r2SCAN ΔSCF on HSE06 geometries predicts that an O atom (bonded to 3 Al at 1.74 to 1.96 Å; 2.8 Å from the defect's centre; 2.2 Å into the amorphous Al2O3 from the interface) at an O vacancy with added S (charge 0; 0.1 Å into the amorphous Al2O3 from the interface) in a stack of amorphous Al2O3 on amorphous InGaZn4O7 (remark: atoms' shifts narrowly missed their lab check; one small model of the interface; includes a wider rearrangement of the stack) has a core-level O 1s binding-energy shift (relative to the same atom without the defect) of -0.54 eV.
PBEsol ΔSCF on HSE06 geometries gives an O atom (bonded to 2 Si at 1.61 to 1.62 Å with an angle of 155°; 4.2 Å from the defect's centre; 0.3 Å into the amorphous SiO2 from the interface) at a Si vacancy with added 4 H (charge 0; 3.4 Å into the Si from the interface) in a stack of SiO<sub>2</sub> on (001) silicon (model 3) (remark: atoms' shifts narrowly missed their lab check; one small model of the interface) a core-level O 1s binding-energy shift (relative to the mean line inside the amorphous SiO2 without the defect) of -0.95 eV, an initial-state part of the O 1s shift (relative to the mean line inside the amorphous SiO2 without the defect) of -0.11 eV and a final-state (screening) part of the O 1s shift (relative to the mean line inside the amorphous SiO2 without the defect) of -0.84 eV.